Relaxed structures from a DFT study of interstitial Li at the threading mixed (a+c) dislocation in AlN (P63mc)

They can include metastable forms and reference structures, such as a clean host or a free molecule. Learned potentials proposed many of the starting structures, and made any amorphous part.

The defect in the dipole's cell (Al336LiN336, charge -2, net moment 1 μB), relaxed in r2SCAN:
673
Lattice="18.421 -18.8895 1.8583 18.7425 18.8895 -2.6399 0 0 9.9566" pbc="T T T"
N 21.313 8.984 -1.513
N 22.908 11.651 -1.517
Al 27.484 7.221 -1.385
N 19.848 11.701 -1.39
N 16.718 11.765 -1.44
Al 25.937 9.844 -1.247
Al 13.472 9.995 -1.219
N 18.582 14.428 -1.157
N 21.618 14.374 -1.231
Al 24.431 7.198 -1.069
N 15.522 14.532 -1.131
Al 26.065 4.562 -1.039
Al 15.095 7.235 -1.024
Al 22.875 9.867 -0.98
Al 24.471 12.515 -0.99
Al 18.246 7.232 -0.89
Al 21.36 7.204 -0.906
Al 16.642 9.948 -0.94
Al 19.782 9.902 -0.873
Al 15.155 12.711 -0.878
N 20.448 17.109 -0.906
Al 27.88 1.996 -0.785
Al 16.82 4.535 -0.814
Al 19.945 4.528 -0.781
Al 23.028 4.515 -0.849
Al 21.419 12.571 -0.784
N 17.382 17.191 -0.841
Al 24.828 1.837 -0.702
Al 18.314 12.616 -0.74
Al 34.546 1.06 -0.55
Al 31.384 1.242 -0.635
Al 18.661 1.832 -0.598
Al 21.747 1.822 -0.627
Al 29.572 -0.545 -0.539
Al 20.143 15.293 -0.502
Al 17.1 15.358 -0.444
Al 28.435 -3.556 -0.157
N 31.876 4.682 -0.246
Al 18.963 18.028 -0.187
Al 9.448 0.459 -0.07
Al 33.411 3.712 -0.04
N 7.091 4.403 -0.021
Al 6.569 0.78 0.072
Al 3.519 0.872 0.101
Al 13.17 -3.68 0.243
Al 30.243 -6.142 0.275
N 8.815 7.069 0.261
Al 5.431 3.535 0.398
N 28.997 4.611 0.368
N 10.367 9.858 0.355
N 10.373 4.263 0.461
N 27.441 7.232 0.494
Al 8.621 3.435 0.596
N 11.956 7.112 0.608
N 25.9 9.87 0.637
Al 11.762 -6.38 0.727
N 8.733 -4.677 0.657
Al 7.181 6.196 0.68
N 13.508 9.96 0.702
N 7.18 -7.287 0.817
Al 30.572 3.819 0.789
N 26.054 4.543 0.843
N 24.414 7.202 0.819
N 13.669 4.419 0.942
Al 29.02 6.371 0.92
N 15.116 7.211 0.889
N 22.854 9.884 0.913
N 24.424 12.555 0.898
Al 10.251 -9.033 1
Al 10.282 -3.878 1.025
N 23.037 4.505 1.044
Al 10.358 6.127 1.008
N 18.261 7.222 1.015
N 21.361 7.202 0.99
N 16.661 9.946 0.97
N 19.781 9.909 1.027
N 15.164 12.711 1.028
N 32.778 -1.432 1.088
N 27.924 1.926 1.105
N 16.841 4.51 1.094
N 19.962 4.515 1.12
Al 11.924 8.986 1.126
Al 27.471 8.988 1.064
N 21.389 12.598 1.114
Al 8.748 -6.424 1.228
N 5.854 -4.585 1.199
N 24.849 1.816 1.198
N 18.303 12.634 1.164
N 29.583 -0.582 1.34
N 31.387 1.435 1.257
N 12.495 1.619 1.318
N 15.592 1.774 1.299
N 18.681 1.812 1.304
N 21.766 1.807 1.273
Al 25.981 6.328 1.323
Al 13.499 11.827 1.274
N 26.635 -0.854 1.427
N 34.536 1.103 1.352
Al 27.629 3.718 1.402
Al 13.547 6.276 1.388
Al 24.408 8.974 1.39
Al 15.056 9.057 1.434
N 20.091 15.335 1.393
N 17.044 15.395 1.448
Al 32.586 -3.259 1.509
N 7.814 -1.975 1.517
N 20.486 -0.899 1.499
N 23.561 -0.898 1.463
Al 12.15 3.453 1.522
Al 22.922 6.302 1.548
N 4.764 -1.838 1.642
N 11.315 -1.333 1.634
N 14.335 -0.987 1.63
N 17.412 -0.908 1.551
Al 24.609 3.621 1.631
Al 16.698 6.337 1.583
Al 19.826 6.322 1.631
Al 18.207 9.033 1.589
Al 21.327 8.991 1.569
Al 22.918 11.647 1.572
Al 16.677 11.758 1.633
N 22.325 -14.392 1.723
N 19.198 -3.606 1.728
N 22.271 -3.613 1.679
N 25.364 -3.596 1.692
Al 15.308 3.599 1.7
Al 21.535 3.615 1.738
Al 19.832 11.693 1.689
N 18.917 18.075 1.708
N 19.217 -14.327 1.758
N 20.898 -6.318 1.843
N 24.008 -6.333 1.843
Al 7.407 -3.755 1.756
N 28.514 -3.523 1.759
Al 34.365 -0.72 1.776
Al 31.346 -0.524 1.841
N 9.418 0.488 1.793
Al 26.453 0.968 1.839
Al 18.434 3.628 1.76
N 33.384 3.801 1.832
N 16.154 -14.263 1.931
N 24.06 -11.752 1.909
N 20.92 -11.689 1.873
N 22.518 -9.03 1.902
N 16.148 -3.627 1.857
Al 20.259 0.914 1.949
Al 23.349 0.914 1.902
Al 29.543 1.303 1.91
Al 18.523 14.405 1.925
Al 21.588 14.356 1.855
Al 15.379 14.526 1.931
Al 18.871 -17.959 2.01
N 17.825 -11.643 1.993
N 25.655 -9.058 1.99
N 19.407 -8.993 1.952
N 17.816 -6.305 1.952
N 27.143 -6.302 1.951
Al 4.434 -3.646 2.023
N 6.576 0.818 1.962
Al 14.117 0.846 2
N 3.535 0.9 1.999
Al 17.179 0.91 1.974
N 16.328 -8.978 2.142
N 13.143 -3.756 2.108
Al 22.063 -1.799 2.137
Al 25.153 -1.775 2.116
Al 28.264 -1.688 2.082
Al 33.03 2.02 2.094
Al 20.736 -15.293 2.244
N 14.763 -6.34 2.192
N 30.335 -6.231 2.2
Al 18.987 -1.795 2.184
Al 11.177 0.529 2.175
Al 17.342 17.148 2.239
Al 20.408 17.083 2.17
Al 17.675 -15.234 2.345
N 14.762 -11.605 2.28
Al 20.764 -4.508 2.341
Al 23.855 -4.509 2.325
Al 15.927 -1.817 2.274
Al 9.489 -1.473 2.342
Al 6.367 -1.017 2.304
N 5.451 3.567 2.305
Al 22.461 -12.622 2.423
Al 17.71 -4.503 2.44
Al 26.986 -4.458 2.39
Al 12.891 -1.967 2.399
Al 3.282 -0.921 2.384
Al 19.366 -12.576 2.47
Al 20.962 -9.906 2.501
Al 24.077 -9.943 2.518
N 13.257 -8.977 2.47
Al 19.377 -7.202 2.51
Al 22.467 -7.22 2.451
Al 25.597 -7.22 2.51
N 8.638 3.438 2.488
Al 17.884 -9.88 2.628
N 11.711 -6.348 2.605
N 30.424 3.734 2.563
N 7.199 6.205 2.587
Al 16.309 -12.534 2.676
N 11.72 -11.607 2.701
Al 27.218 -9.971 2.684
Al 16.328 -7.203 2.697
Al 28.75 -7.161 2.705
Al 14.705 -4.552 2.656
Al 30.144 -4.391 2.687
Al 8.2 1.6 2.656
Al 5.124 1.741 2.679
Al 2.049 1.807 2.705
N 10.153 -3.666 2.794
N 28.951 6.353 2.801
Al 14.83 -9.858 2.903
N 10.201 -9.005 2.881
Al 31.96 4.62 2.868
N 10.409 6.116 2.93
N 27.421 8.969 2.948
Al 13.289 -7.216 3.027
Al 7.091 4.368 3.043
N 11.962 8.951 3.044
Al 13.291 -12.49 3.081
N 8.693 -6.369 3.106
Al 11.706 -4.562 3.121
N 25.925 6.3 3.21
N 13.538 11.809 3.183
Al 11.782 -9.867 3.293
N 32.454 -3.267 3.306
N 27.524 3.655 3.269
N 13.58 6.249 3.298
Al 8.784 7.065 3.323
N 15.086 9.04 3.346
N 24.371 8.959 3.279
N 12.136 3.453 3.415
N 22.882 6.28 3.443
Al 10.332 9.861 3.427
Al 10.262 -7.26 3.473
N 24.542 3.586 3.524
Al 10.409 4.298 3.544
Al 29.092 4.601 3.487
N 16.7 6.316 3.489
N 19.805 6.305 3.532
N 18.213 9.03 3.493
N 21.312 8.985 3.466
N 22.905 11.653 3.461
N 16.707 11.778 3.546
N 7.304 -3.668 3.621
N 15.29 3.571 3.607
N 21.488 3.585 3.637
Al 27.484 7.22 3.593
N 19.843 11.706 3.589
N 34.305 -0.706 3.651
N 31.338 -0.539 3.706
N 26.399 0.936 3.741
N 18.403 3.6 3.664
Al 11.939 7.136 3.67
Al 25.937 9.844 3.731
N 21.606 14.377 3.747
Al 8.851 -4.634 3.777
N 20.213 0.881 3.849
N 23.295 0.881 3.803
N 29.508 1.261 3.794
Al 13.476 9.989 3.768
N 18.549 14.435 3.821
N 15.415 14.579 3.836
N 18.883 -17.927 3.913
Al 7.225 -7.271 3.914
N 4.366 -3.597 3.913
N 14.091 0.807 3.895
N 17.143 0.873 3.873
Al 26.065 4.561 3.939
Al 24.431 7.198 3.91
N 22.014 -1.83 4.038
N 25.102 -1.803 4.018
N 28.21 -1.714 3.983
N 11.157 0.555 4.049
N 33.019 2.055 3.972
Al 13.645 4.47 4.003
Al 15.097 7.234 3.954
Al 22.874 9.868 3.998
Al 16.638 9.955 4.038
Al 24.47 12.515 3.988
N 20.75 -15.266 4.145
N 18.941 -1.83 4.082
Al 23.028 4.516 4.129
Al 18.246 7.234 4.088
Al 21.359 7.205 4.072
Al 19.781 9.904 4.104
Al 15.139 12.744 4.108
N 20.438 17.111 4.07
N 17.37 17.193 4.137
N 17.676 -15.2 4.237
N 20.717 -4.534 4.238
N 23.797 -4.537 4.225
N 15.884 -1.858 4.169
Al 32.701 -1.644 4.188
N 9.433 -1.373 4.241
N 6.311 -0.961 4.205
Al 27.879 1.991 4.196
Al 16.82 4.535 4.164
Al 19.944 4.529 4.197
Al 18.308 12.622 4.24
Al 21.416 12.572 4.195
N 22.466 -12.604 4.324
Al 5.861 -4.605 4.298
N 17.66 -4.534 4.332
N 26.877 -4.493 4.282
N 12.872 -2.024 4.276
N 3.23 -0.871 4.282
Al 24.827 1.837 4.276
N 19.361 -12.557 4.365
N 20.947 -9.903 4.399
N 24.073 -9.948 4.423
N 19.342 -7.214 4.404
N 22.441 -7.235 4.352
N 25.576 -7.248 4.419
Al 29.583 -0.577 4.435
Al 34.507 1.014 4.418
Al 31.387 1.227 4.354
Al 12.497 1.691 4.389
Al 15.577 1.808 4.374
Al 18.661 1.832 4.38
Al 21.746 1.823 4.351
N 17.858 -9.873 4.519
N 14.638 -4.589 4.539
N 29.856 -4.57 4.457
Al 23.545 -0.881 4.543
Al 26.624 -0.832 4.511
N 8.15 1.663 4.546
Al 20.126 15.295 4.472
Al 17.037 15.363 4.517
Al 17.4 -17.007 4.646
N 16.292 -12.506 4.56
N 27.222 -10.007 4.597
N 28.72 -7.262 4.609
N 16.28 -7.217 4.584
Al 7.757 -2.047 4.617
Al 17.398 -0.884 4.63
Al 20.47 -0.882 4.578
N 5.085 1.788 4.577
N 2.007 1.851 4.603
Al 4.726 -1.868 4.721
Al 11.286 -1.21 4.73
Al 14.324 -0.943 4.706
N 31.875 4.675 4.734
Al 19.249 -14.364 4.843
Al 22.342 -14.42 4.798
N 14.789 -9.86 4.787
Al 19.188 -3.591 4.809
Al 22.251 -3.6 4.756
Al 25.326 -3.583 4.765
Al 28.434 -3.539 4.833
Al 18.953 18.027 4.793
N 13.229 -7.242 4.91
Al 20.895 -6.307 4.921
Al 23.997 -6.319 4.915
Al 16.149 -3.602 4.943
Al 9.446 0.459 4.909
Al 33.411 3.702 4.938
Al 16.209 -14.304 5.024
N 13.248 -12.49 4.958
Al 24.056 -11.76 4.979
Al 20.934 -11.701 4.953
Al 19.421 -8.992 5.034
Al 22.516 -9.026 4.977
Al 17.824 -6.293 5.037
Al 27.134 -6.28 5.01
N 11.618 -4.641 4.988
N 7.088 4.4 4.957
Al 17.861 -11.658 5.08
Al 25.641 -9.051 5.056
Al 6.566 0.78 5.051
Al 3.513 0.871 5.079
N 11.733 -9.885 5.174
Al 16.356 -8.978 5.232
Al 13.17 -3.68 5.221
N 8.81 7.06 5.239
Al 14.785 -6.322 5.287
Al 30.247 -6.198 5.267
N 28.999 4.607 5.348
N 10.351 9.833 5.338
Al 14.818 -11.627 5.374
N 10.204 -7.29 5.352
Al 5.428 3.533 5.376
N 10.372 4.261 5.439
N 27.442 7.23 5.473
Al 13.301 -8.992 5.565
N 8.732 -4.676 5.636
Al 8.62 3.434 5.574
N 11.956 7.108 5.587
N 25.901 9.869 5.615
Al 11.762 -6.38 5.706
Al 7.177 6.192 5.658
N 13.511 9.958 5.686
Al 11.779 -11.636 5.8
N 7.179 -7.287 5.795
Al 30.573 3.807 5.771
N 26.054 4.543 5.821
N 24.414 7.201 5.797
N 13.669 4.418 5.92
Al 29.021 6.368 5.897
N 15.117 7.21 5.868
N 16.661 9.946 5.946
N 22.855 9.882 5.891
N 24.426 12.554 5.876
Al 10.251 -9.033 5.979
Al 10.281 -3.879 6.003
N 23.036 4.505 6.022
Al 10.356 6.125 5.985
N 18.261 7.222 5.993
N 21.362 7.201 5.968
Al 27.472 8.987 6.042
N 19.783 9.907 6.004
N 15.169 12.736 6.019
N 32.722 -1.505 6.073
N 27.916 1.926 6.085
N 16.841 4.51 6.073
N 19.961 4.514 6.098
Al 11.922 8.984 6.102
N 18.312 12.631 6.144
N 21.394 12.596 6.092
Al 8.748 -6.425 6.206
N 5.849 -4.584 6.177
N 31.38 1.426 6.244
N 24.845 1.817 6.176
Al 13.479 11.839 6.243
N 29.56 -0.584 6.321
N 34.518 1.094 6.312
N 12.494 1.619 6.297
N 15.592 1.774 6.277
N 18.68 1.812 6.282
N 21.764 1.807 6.251
Al 25.982 6.328 6.301
N 23.554 -0.898 6.441
N 26.619 -0.85 6.408
Al 27.628 3.718 6.38
Al 13.547 6.275 6.366
Al 24.409 8.973 6.368
Al 15.056 9.056 6.413
N 20.121 15.337 6.368
N 17.127 15.405 6.411
N 17.357 -16.969 6.538
N 7.812 -1.975 6.495
N 17.41 -0.908 6.529
N 20.482 -0.899 6.478
Al 12.149 3.452 6.5
Al 22.922 6.301 6.526
Al 21.328 8.99 6.548
Al 22.921 11.644 6.55
N 4.76 -1.837 6.62
N 11.314 -1.333 6.612
N 14.335 -0.988 6.608
Al 24.608 3.622 6.609
Al 16.698 6.336 6.561
Al 19.826 6.322 6.609
Al 18.207 9.032 6.566
Al 16.68 11.756 6.605
N 22.321 -14.394 6.701
N 19.211 -14.333 6.737
Al 7.405 -3.755 6.734
N 19.194 -3.606 6.706
N 22.259 -3.614 6.656
N 25.33 -3.6 6.668
N 28.388 -3.514 6.718
Al 32.33 -3.324 6.655
Al 34.326 -0.744 6.712
Al 15.308 3.598 6.678
Al 18.434 3.627 6.738
Al 21.535 3.615 6.716
Al 19.837 11.687 6.667
N 18.946 18.082 6.688
N 20.895 -6.319 6.821
N 23.999 -6.336 6.822
N 16.147 -3.627 6.835
Al 31.322 -0.57 6.82
N 9.418 0.488 6.771
Al 26.446 0.969 6.817
N 33.383 3.795 6.812
Al 21.606 14.354 6.832
N 16.151 -14.266 6.908
N 24.058 -11.755 6.887
N 20.917 -11.691 6.852
N 19.406 -8.994 6.931
N 22.514 -9.033 6.88
N 17.815 -6.305 6.931
N 27.128 -6.31 6.928
N 6.574 0.818 6.94
Al 20.258 0.914 6.927
Al 23.346 0.915 6.88
Al 29.535 1.286 6.874
Al 18.57 14.402 6.896
Al 15.51 14.55 6.923
Al 18.858 -17.966 6.991
N 17.824 -11.645 6.971
N 25.65 -9.065 6.967
Al 4.428 -3.645 7
Al 14.117 0.846 6.978
N 3.532 0.901 6.976
Al 17.178 0.91 6.952
N 16.327 -8.979 7.121
N 13.143 -3.756 7.086
Al 22.058 -1.799 7.115
Al 25.142 -1.778 7.092
Al 28.241 -1.692 7.06
Al 33.028 2.01 7.07
Al 20.427 17.082 7.148
Al 20.732 -15.296 7.222
N 14.763 -6.341 7.17
N 30.282 -6.329 7.165
Al 18.985 -1.795 7.163
Al 11.176 0.529 7.153
Al 17.378 17.158 7.202
Al 17.666 -15.247 7.321
N 14.761 -11.607 7.258
Al 20.757 -4.509 7.32
Al 23.835 -4.512 7.304
Al 15.926 -1.817 7.252
Al 9.488 -1.473 7.319
Al 6.365 -1.017 7.282
N 5.45 3.567 7.283
Al 19.363 -12.58 7.448
Al 22.459 -12.625 7.401
N 13.257 -8.978 7.448
Al 22.462 -7.224 7.429
Al 17.708 -4.504 7.419
Al 26.932 -4.466 7.366
Al 30.037 -4.419 7.383
Al 12.89 -1.967 7.377
Al 3.277 -0.921 7.362
Al 20.959 -9.909 7.479
Al 24.073 -9.947 7.495
Al 19.375 -7.203 7.488
Al 25.586 -7.228 7.484
N 8.636 3.438 7.466
N 30.426 3.737 7.546
Al 17.883 -9.882 7.607
N 11.712 -6.349 7.584
Al 14.704 -4.552 7.635
Al 8.199 1.6 7.634
N 7.199 6.206 7.566
Al 16.309 -12.538 7.654
N 11.72 -11.608 7.679
Al 27.207 -9.985 7.665
Al 16.327 -7.204 7.675
Al 28.723 -7.195 7.692
Al 5.123 1.742 7.657
Al 2.045 1.806 7.683
N 10.155 -3.666 7.771
Al 31.962 4.622 7.844
N 28.951 6.354 7.779
Al 14.83 -9.86 7.881
N 10.202 -9.006 7.859
N 10.408 6.117 7.908
N 27.421 8.969 7.926
Al 13.289 -7.217 8.005
Al 7.091 4.368 8.022
N 11.96 8.954 8.02
Al 13.29 -12.495 8.059
N 8.694 -6.37 8.084
Al 11.707 -4.563 8.099
N 27.525 3.657 8.247
N 25.925 6.301 8.188
N 13.526 11.824 8.159
Al 11.782 -9.869 8.271
N 13.579 6.25 8.276
Al 8.785 7.067 8.303
N 15.084 9.043 8.324
N 24.372 8.959 8.258
N 32.728 -3.103 8.45
N 12.136 3.454 8.393
N 22.883 6.279 8.421
Al 10.335 9.869 8.404
Al 10.263 -7.261 8.451
N 24.542 3.586 8.502
Al 10.409 4.299 8.522
Al 29.092 4.605 8.464
N 16.7 6.317 8.468
N 19.806 6.303 8.51
N 18.215 9.026 8.471
N 7.309 -3.668 8.598
N 34.402 -0.617 8.598
N 15.29 3.572 8.585
N 18.403 3.6 8.643
N 21.488 3.585 8.616
Al 11.938 7.139 8.647
N 31.347 -0.553 8.702
N 26.402 0.936 8.721
Al 8.854 -4.635 8.754
N 20.214 0.881 8.828
N 23.297 0.881 8.782
N 29.509 1.265 8.762
N 18.877 -17.928 8.891
Al 7.228 -7.273 8.892
N 4.378 -3.597 8.889
N 14.092 0.807 8.873
N 17.143 0.873 8.851
N 22.016 -1.83 9.016
N 25.106 -1.805 8.996
N 28.223 -1.715 8.969
N 11.158 0.555 9.027
N 33.028 2.057 8.956
Al 13.644 4.47 8.981
N 20.748 -15.266 9.123
N 15.884 -1.858 9.148
N 18.941 -1.83 9.061
N 17.672 -15.205 9.212
N 20.717 -4.534 9.217
N 23.798 -4.538 9.207
Al 32.865 -1.468 9.167
N 9.435 -1.373 9.219
N 6.316 -0.96 9.183
N 19.359 -12.558 9.343
N 22.466 -12.604 9.303
N 22.439 -7.236 9.331
Al 5.868 -4.607 9.275
N 17.66 -4.534 9.311
N 26.877 -4.498 9.273
N 29.862 -4.55 9.286
Li 31.087 -3.21 9.288
N 12.872 -2.024 9.255
N 3.242 -0.869 9.26
N 20.946 -9.903 9.377
N 24.072 -9.949 9.401
N 25.572 -7.251 9.395
N 19.342 -7.214 9.383
Al 12.497 1.692 9.367
Al 15.577 1.808 9.352
N 16.292 -12.508 9.539
N 17.858 -9.874 9.498
N 14.639 -4.589 9.518
Al 23.548 -0.882 9.521
Al 26.627 -0.833 9.489
N 8.152 1.664 9.524
Al 17.387 -17.015 9.616
N 27.222 -10.004 9.579
N 16.28 -7.217 9.563
N 28.72 -7.243 9.605
Al 7.76 -2.048 9.595
Al 17.398 -0.883 9.608
Al 20.47 -0.882 9.556
N 5.09 1.79 9.555
N 2.017 1.855 9.581
Al 22.252 -3.6 9.736
Al 25.326 -3.581 9.749
Al 4.734 -1.868 9.698
Al 11.287 -1.21 9.708
Al 14.325 -0.943 9.684
Al 19.246 -14.366 9.82
Al 22.341 -14.421 9.777
N 14.79 -9.86 9.766
Al 19.188 -3.59 9.788
N 13.249 -12.489 9.935
Al 20.933 -11.702 9.931
N 13.229 -7.242 9.888
Al 20.895 -6.307 9.9
Al 23.995 -6.321 9.894
Al 16.149 -3.602 9.922
Al 16.209 -14.307 10.001
Al 24.055 -11.76 9.958
Al 25.639 -9.052 10.037
Al 19.42 -8.992 10.013
Al 22.515 -9.027 9.956
Al 17.824 -6.293 10.015
Al 27.12 -6.287 9.994
N 11.619 -4.641 9.966
Al 17.86 -11.659 10.058
N 11.733 -9.885 10.152
Al 16.356 -8.978 10.21
N 10.204 -7.29 10.33
Al 14.785 -6.322 10.265
Al 14.818 -11.627 10.352
Al 13.301 -8.992 10.543
Al 11.779 -11.635 10.778
N 17.379 -16.946 11.514
